Compound, System, Functional, Remark, Result
adsorbed O₂ on a fluorinated α-Al₂O₃ (0001) surface carrying 15.3 bridging F atoms per nm², associative (non-dissociative) adsorption at 0.73 nm⁻², r²SCAN+rVV10, not checked against measurements, adsorption energy (negative if bound) -0.11 eV
amorphous Ga2O3, "O atom (bonded to 4 Ga; 3.69 Å from the defect) at an O vacancy holding two H (charge +2; as one H on metal and a hydroxyl; the missing O was bonded to 3 Ga; nearest metals Ga at 1.8 Å, Ga at 1.8 Å, Ga at 2.6 Å, Ga at 3.1 Å and Ga at 3.5 Å)", LAK on r²SCAN geometries, such values missed their lab check; a learned potential made the glass, quadrupole coupling C_Q of ¹⁷O -4.01 MHz